First-principles data

Ge3 O8 Sn1 (space group C2/m, monoclinic), -0.5% biaxial strain parallel to (001) by PBE → unit-cell parameter a 9.055 Å, unit-cell edge length b 5.973 Å, unit-cell edge length c 4.610 Å, mass density 6.188 g/cm³, mean nearest-neighbour distance 1.919 Å, min. O–1NN distance 1.892 Å